Calculated properties

2H-TaS2 (P63/mmc), sheet, 3 layers | DFT-r2SCAN (remark: doubtful: the average over energy may be far from the value at the Fermi level itself, and can even change the other way) | density of states N(E) averaged over approximately EF ± 0.2 eV 0.758 states/eV per atom